Calculated properties

compound, space group, case, functional, remark, defect formation enthalpy ΔH_f [eV]
In3GaSe4, P3m1, "neutral F interstitial, 32-atom cell, from the pure elements", LDA, doubtful: it includes the strain energy of another functional's geometry, -2.73
WMoSTe3, P-3m1, "neutral W vacancy, 36-atom cell, from the pure elements", LDA, doubtful: it includes the strain energy of another functional's geometry, 2.73
InGa4N5, I-4, "neutral N vacancy (next to 4 Ga), 30-atom cell, from the pure elements", PET-OMat-S (machine-learned potential), -, 2.69
LiNbO3-type LiTaO3, -, "neutral O vacancy, 40-atom cell, from the pure elements", r2SCAN, doubtful: it includes the strain energy of another functional's geometry, 6.96